* tetragonal In2MgTe4 (space group P-42m): r²SCAN+rVV10 mn* parallel to the (001) plane 0.16 m_0, electron effective mass along the c axis 0.21 m_0
* CaBi2PtO6 (space group R3): r²SCAN mn* parallel to the (001) plane 0.78 m_0, electron effective mass along the c axis 0.83 m_0